We ran the study of adsorption in the RPA (on RPBE's orbitals and structures) on a (010)-oriented surface of Mg5NbRh4 (space group Cmmm, #65) (sites: 2) and found that its RPA energy of atop CO relative to its most stable non-atop site is -0.02 eV. We ran the study of adsorption in the RPA (on RPBE's orbitals and structures) on the (001) surface of Zr2CoGa8 (space group P4/mmm) (sites: 2) and found that its RPA energy of atop CO relative to its most stable non-atop site is -0.27 eV. When a (111)-oriented surface of Cu3Au-type VPt3 (sites: 2) is calculated with the study of adsorption in the RPA (on RPBE's orbitals and structures), the RPA energy of atop CO relative to its most stable non-atop site is -0.05 eV. When a (11-20)-oriented surface of Ni2In2Sn (space group P3m1, #156) (sites: 2) is calculated with the study of adsorption in the RPA (on RPBE's orbitals and structures), the RPA energy of atop CO relative to its most stable non-atop site is -0.40 eV. When a (0001)-oriented surface of Zr2Ta2C3 (space group R-3m, #166) (sites: 2) is calculated with the study of adsorption in the RPA (on RPBE's orbitals and structures), the RPA energy of atop CO relative to its most stable non-atop site is 0.78 eV.